First-principles data

* Al<sub>6</sub>Te<sub>5</sub>Se<sub>3</sub> (space group Pm, No. 6): r2SCAN+D3(BJ) (remark: doubtful: it includes the strain energy of another functional's geometry) alloy formation enthalpy from the R-3m parent compounds Al<sub>3</sub>Se<sub>4</sub> and Al<sub>3</sub>Te<sub>4</sub> 26.94 meV per atom